Simulation summary

Within ωB97M-V/SMD//B3LYP-D4, the intermediate in the aqueous cleavage of the Si-N bond of SiF3-N(SiH3)2 (a cluster model of silicon nitride) by F⁻ (no further explicit waters, etchant at 1 mol/L, associative path; at this point: adduct) is found to have a WBI of the Si–N bond to the leaving group of 0.72, an intrinsic atomic orbital partial charge on the central silicon atom of 2.00 e and a leaving N atom charge (IAO) of -1.34 e.
In adatom on freestanding monolayer 1T-PtS2 was studied in dielectric-dependent range-separated hybrid r2SCAN (remark: depends on the cell's size; the defect holds the carrier little better than the perfect sheet does; a charge is only barely stable; such values missed their lab check), where its acceptor level (0/-) above E_v equals 2.99 eV, its acceptor level (0/-) below E_c equals 0.17 eV and its ε(0/-1) vs. vacuum equals -4.28 eV.
A Si atom (bonded to O and 3 C) of intact adsorbed SiMe3(OH) on pristine (010) facet of Pnma NiSi (smallest lattice constant b) (coverage 0.89 per nm²) was studied in PBEsol ΔSCF on r2SCAN+rVV10 geometries (remark: its lab check passed, but had no case like this; the thin slab distorts; the surface is metastable, as it has a lower form; the hole is probably overscreened in this small cell), where its Si 2p3/2 core-level binding energy relative to E_F (calibrated against one experimental peak) equals 101.90 eV and its binding energy offset of the silicon 2p3/2 photoemission peak from the substrate's own peak equals 2.13 eV.
Within DFT (LDA), non-polar orthorhombic (Pbcn) HfO2 with Sn on 6.25% of the cation sites (clamped to the polar phase's (001) plane at -2% biaxial strain, in its own lowest orientation, one quasi-random Hf30Sn2O64 cell) (remark: not checked against measurements) is found to have an energy difference from the polar Pca2_1 film, E − E_film(Pca2_1) of 62.6 meV per formula unit.
The hydrogen–fluorine complex (H_i–F_i) in gallium(III) nitride (GaN) (net spin 0 μB at charge +2 and 1 μB at charge +1) was studied in HISS (remark: the same atoms are lower as another defect; it has rearranged away from the named sites; this method missed its lab check), where its double donor level (2+/+) above E_v equals 1.80 eV and its double donor level (2+/+) below E_c equals 2.26 eV.
Within hybrid DFT (HSE06), the nitrogen–aluminum complex (N_Ge–Al_Ge) in germanium (Ge) (in its lowest form at each charge) is found to have a CTL (0/-2) referenced to the valence band edge, cell volume changed hydrostatically by -1.5% of 0.528 eV, a CTL (0/-2) referenced to the valence band edge, cell volume changed hydrostatically by +1.5% of 0.473 eV, a thermodynamic transition level 0/-2 above the valence band edge for +2% biaxial strain on (001), in the most stable defect orientation of 0.247 eV, an ε(0/-2) − E_VBM for the lowest-energy orientation under [110] uniaxial stress at -1% strain of 0.412 eV and an ε(0/-2) − E_VBM for the lowest-energy orientation under [110] uniaxial stress at +1% strain of 0.406 eV.
N on O's site near the interface of amorphous HfO2 on amorphous InGa3Zn2O8 (2.3 Å into the amorphous InGa3Zn2O8 from interface 1) was studied in TASK (remark: one site in one model; a metastable level in HSE06; includes a wider rearrangement of the stack; its depth differs with its charge; the same calculation in HSE06 missed its lab check), where its E_t − E_v (+4/+3), a-InGa3Zn2O8 equals 1.49 eV.
(V_N + F) near the interface of polar-oriented GaN with overlying Si3N4 (1.4 Å into the GaN from interface 1, the Ga face, (0001), of GaN against Si3N4) was studied in hybrid DFT (HSE06) (remark: one site in one model), where its total spin magnetic moment (q = +2) equals 0.00 μB, its nearest-neighbour distance of the F atom (F–Ga), q = +2 equals 2.162 Å and its IAO partial charge on F (charge state +2) equals -0.44 e.
Randomly placed P atoms on Al sites in nickel monoaluminide (NiAl) (Pm-3m, #221) (11.8 per 100 lattice sites, or 24% of the Al sites) was studied in DFT (PBEsol) (remark: many defects may have changed form on relaxing; not fully relaxed), where its r.m.s. atomic displacement √⟨u²⟩ relative to the lattice sites equals 0.27 Å and its ε₁,max over all cells, relative to the perfect crystal at equal volume, ±2 points equals 1.6 %.
Within HSE06 (partly with r2SCAN force constants) + T-matrix and Boltzmann transport, substitutional aluminum on the zinc site (Al_Zn) in zinc telluride (ZnTe) (charge +1, no free-carrier scattering, 1e20 defects/cm³) (remark: the same calculation in r2SCAN missed its lab check on dopants that give free carriers) is found to have a mean rate of pure mass-difference scattering of phonons by defects at 0.5 THz of 0.0084 ns⁻¹, a mean rate of pure mass-difference scattering of phonons by defects at 1 THz of 0.20 ns⁻¹, a mean rate of pure mass-difference scattering of phonons by defects at 1.5 THz of 2.5 ns⁻¹ and a mean rate of pure mass-difference scattering of phonons by defects at 2 THz of 11 ns⁻¹.
Within r2SCAN with HSE06 band edges + a polaron self-interaction correction, substitutional sodium on the aluminum site (Na_Al) in luzonite Ga0.75Al0.25As (P-43m, #215) (an ordered alloy, in the growth that favours it most, with chemical potentials relative to the elements of -0.85 eV for Na and -1.07 eV for Al) (remark: not checked against measurements) is found to have a defect formation energy ΔH_D,q (q = -1, E_F = E_V) of 3.00 eV and a midgap formation energy of 2.16 eV.
The reaction Co* + 2 Cl* + DME(g) → CoCl2(DME)(g) (DME = 1,2-dimethoxyethane) at the added Co atom (originally bonded to 4 Cl) on CoCl2(10-14) with one added CoCl2 unit (1.49 nm² cell) was studied in rev-vdW-DF2//r2SCAN+rVV10 (remark: not checked against measurements), where its energy change of the overall reaction per etched atom equals 0.06 eV.
gaseous CrBr4 (name: chromium tetrabromide) was studied in binary-encounter-Bethe (BEB) theory on G0W0 levels//ωB97X-D3(BJ) (remark: not checked against measurements), where its electron-impact total ionization cross section (TICS) at 100 eV equals 18.9 Å², its electron-impact total ionization cross section (TICS) at 200 eV equals 14.6 Å², its electron-impact total ionization cross section (TICS) at 500 eV equals 8.38 Å² and its electron-impact total ionization cross section (TICS) at 1000 eV equals 5.04 Å².
An F atom (no bond to the surface; accepting 2 H bonds from N) of reacted ClF3 (split into ClF2 (with no bond to the surface) and F (on H)) on AlN(0001), with NH2 on three in four of the top Al atoms and NH3 on the rest (coverage 1.00 per nm²) was studied in PBEsol ΔSCF on r2SCAN+rVV10 geometries (remark: its lab check passed, but had no case like this; the slab has an unscreened polarization field; the slab's own field lowers the top's lines by roughly 0.55 eV against the substrate's; other products may be lower), where its F 1s core ionization energy (relative to the vacuum level of the surface with no adsorbate, calibrated using one experimental peak) equals 687.04 eV.
Within DD-r2SCAN, substitutional cadmium on the tin site (Cd_Sn) in tetragonal rutile stannic oxide (in its lowest form at each charge) (remark: not checked against measurements) is found to have a V_rel (q = 0) of 3.6 Å^3.
A surface Ti atom (bonded to 5 N, and to Si of the adsorbate; 0.1 Å below the adsorbate-free surface's top heavy atom) beside intact adsorbed SiCl2 on bare TiN (100) substrate (coverage 0.86 per nm²) was studied in RPBE ΔSCF on r2SCAN+rVV10 geometries (remark: its lab check passed, but had no case like this), where its binding energy offset of the titanium 2p3/2 photoemission peak from the substrate's own peak equals -0.14 eV.
A surface O atom (bonded to O and 3 Hf; 2.8 Å below the adsorbate-free surface's top heavy atom) beside reacted F2 (split into 2 × F (on Hf)) on fluorinated monoclinic HfO2(001), with 7.6 bridging F per nm² (coverage 0.95 per nm²) was studied in HSE06 ΔSCF on r2SCAN+rVV10 geometries (remark: its lab check passed, but had no case like this; one of several forms of this termination; the surface is metastable, as it has a lower form; other products may be lower; less sure, as electrons probably drifted into a level that the hole pulls down), where its O 1s core ionization energy (relative to the vacuum level of the surface with no adsorbate, calibrated using one experimental peak) equals 539.65 eV and its binding energy offset of the oxygen 1s photoemission peak from the substrate's own peak equals 3.17 eV.
the reactant complex of the gas-phase abstraction SnCl2 + SiCl3 → SnCl + SiCl4 (doublet) was studied in ωB97X-D3(BJ), where its r_Sn–Cl (bond cleaved in the reaction) equals 2.33 Å, its Mayer bond index of the Sn-Cl bond that the reaction cleaves equals 1.00, its Si–Cl distance (bond formed in the reaction) equals 3.88 Å and its Mayer bond order of the Si–Cl bond formed in the reaction equals 0.04.
the elementary step *CH3CH2CH2CH2 → *CH3CH2CH2CH + *H on the Si/Ti-terminated (131) facet of TiSi2 (C54 structure, a < b < c) was studied in optB88-vdW//rev-vdW-DF2 (remark: not checked against measurements), where its reaction energy E_rxn, non-interacting separate adsorbates equals 0.00 eV.
Ta on Hf's site in HfZrO4 (Pc) (polar orthorhombic phase, Hf and Zr in alternate (001) planes, charge -2, spin 1/2, about C1 symmetry, nucleus: Hf with 7 O at 2.06 to 2.44 Å, 3.13 Å from the atom with the most spin) was studied in hybrid DFT (HSE06) (remark: hardly checked against measurements for such a metal; this charge is never the stable one; the isotropic part lacks core polarization), where its isotropic hyperfine coupling constant of ¹⁷⁷Hf equals 22.3 MHz and its dipolar ¹⁷⁷Hf hyperfine coupling constant T (A∥ = a_iso + 2T) equals 3.78 MHz.
An O atom (neighbours Ga at 1.83 Å (which has 4 O), Ga at 2.01 Å (5 O), Ga at 2.10 Å (5 O); 2.22 Å from the defect) at an O vacancy (charge +2; the missing O was bonded to 3 Ga; nearest metals Ga at 1.8 Å, Ga at 2.5 Å, Ga at 2.5 Å, Ga at 2.5 Å and Ga at 3.1 Å) in Ga2O3 (amorphous) (1 eV broadening, energy scale calibrated to ZnO's measured peak) was studied in LAK with a full core hole on r2SCAN geometries (remark: not checked against measurements; a learned potential made the glass; includes a lasting rearrangement of the glass), where its peak absorption cross section at the oxygen K edge (1st peak out of 4) equals 1.03 Mb, its σ_abs at O K-edge peak 2 of 4 equals 1.03 Mb, its σ_peak (O K-edge XAS, peak 3 of 4) equals 0.78 Mb and its peak absorption cross section σ_peak at the oxygen K edge (4th peak out of 4) equals 0.36 Mb.
One Ar atom in amorphous TiSi2O6 (at one cell's lowest site, centred 3.07 Å from the nearest atom of the undisturbed glass, closest contact Ar to O 3.14 Å, at rest) was studied in r2SCAN+rVV10 (remark: a learned potential made the glass), where its Ar Bader charge equals 0.00 e, its displacement of the most displaced atom of the amorphous host equals 0.06 Å and its deformation energy of the glass equals 0.01 eV.
the dissociation of adsorbed HCOOH to adsorbed HCO and OH on the Mo(321) surface with CO preadsorbed at a coverage of 9.0 nm⁻² (1.11 nm² cell) was studied in r2SCAN+rVV10//rev-vdW-DF2 (remark: the same calculation in rev-vdW-DF2 missed its lab check on clean surfaces' barriers; the layer has a lower arrangement that the search missed; the barrier may be too high, as the path starts above the reactants' lowest state; the layer rearranges into a higher form than its reference, and a lower one may exist; the search may have missed a lower arrangement of the layer; any barrier to entering the layer is left out), where its E_a,app (from the gas-phase reactant) equals -0.97 eV.
Within DFT (r2SCAN), substitutional tin on the silicon site (Sn_Si) in trinickel silicide (Ni3Si) (Pm-3m, #221) is found to have a Bader charge on Sn of 0.65 e, a magnetic moment on the Sn atom of 0.01 μB, a V_rel of 8.8 Å^3 and a closest Sn-Ni contact of 2.54 Å.
The reaction Si-N + HCl → Si-Cl + H-N of one molecule with one Si-N bond in Si52N56H16 model of Si-rich a-SiN:H with 13% hydrogen content (at one 1.76 Å bond picked for a low transition state, with the attacked Si bonded to 3 N and 1 Si, and the leaving N to 3 Si at angles of 106° and 117° to the bond, at the transition state) was studied in r2SCAN+rVV10 (remark: the glass is a bond-switching model; the highest of 2 saddles; the attacked bond doesn't fully break), where its Bader charge on the attacked Si atom equals 2.33 e, its Bader charge on the leaving N atom equals -2.18 e, its q_Bader(Cl of the molecule) equals -0.55 e and its Bader charge on the transferred H atom equals 0.42 e.
Within transition-state theory with Eckart tunneling on ωB97M-V//ωB97X-D3(BJ), gas-phase Ir(Me-amd)(CO)2 + CH3 -> Ir(CH3NC(CH2)NCH3)(CO)2 + CH4 (Me-amd: N,N'-dimethylacetamidinate) (remark: not checked against measurements) is found to have a log10 k_HPL at 100 °C (k in cm³/molecule/s) of -18.5, a log10 k_HPL at 200 °C (k in cm³/molecule/s) of -17.6, a log10 k_HPL at 300 °C (k in cm³/molecule/s) of -16.9 and a log10 k_HPL at 400 °C (k in cm³/molecule/s) of -16.4.
the reaction CH3CH* → CH3C* + H* on Rh(100) was studied in RPBE//rev-vdW-DF2, where its activation energy from the adsorbed reactant equals 0.07 eV.
Within r2SCAN+rVV10, the band of the Ge-H stretch of GeH3 bonded to Si (4 modes per cell) at the reacting site after the step Ge2H6(g) → GeH3* + GeH3* (at two top atoms that face each other across a trough (bare Si and bare Si)) on otherwise H-covered Si(110) (1.3 nm² cell) (remark: the product may have lower forms) is found to have a mean internuclear distance r of the bonds taking part in the stretch of 1.529 Å and a longitudinal Cartesian force constant between the bonded atoms of 15.7 eV/Å².
Within DFT (r2SCAN), GaAs:Y (F-43m, [Y] = 1.4×10²¹ cm⁻³, 6.25% of the Ga sublattice) (periodic array of neutral dopants, at the undoped r2SCAN lattice) (remark: not checked against measurements) is found to have a calculated bandgap shift caused solely by the dopants' lattice strain of -0.240 eV.
Within HSE06+D3(BJ), substitutional S on the O site near the interface of amorphous HfO2 on monolayer MoS2 (6.0 Å into the amorphous HfO2 from interface 1, at a site bonded to 3 Hf) (remark: one site in one model; shallow levels aren't counted) is found to have a stable charge state with the Fermi level at the VBM of monolayer MoS2 of 2 e and a thermodynamically stable charge state q at E_F = E_c of monolayer MoS2 of 0.00 e.
a Si dangling bond (backed by three O) with added H near the interface of SiO2 on Si0.75Ge0.25(001) strained to Si (3.6 Å into the amorphous SiO2 from interface 2) was studied in hybrid DFT (HSE06) (remark: one site in one model), where its total spin magnetic moment (q = 0) equals 0.00 μB.
Within PBEsol on HSE06 geometries, the oxygen–silicon complex (O_i–Si_C) in 4H-carborundum (4H polytype, charge +1, spin 1/2, on the quasi-cubic site of C, about C1 symmetry) (remark: this charge is never the stable one) is found to have a total carbon spin population of 0.30 electrons, a total oxygen spin population of 0.07 electrons and a total silicon spin population of 0.63 electrons.